DFT results

* InSbTe2 (R-3m, #166), (10-10)-oriented surface, 7.7 Å film: SCAN+rVV10 conduction band minimum below the vacuum level 4.13 eV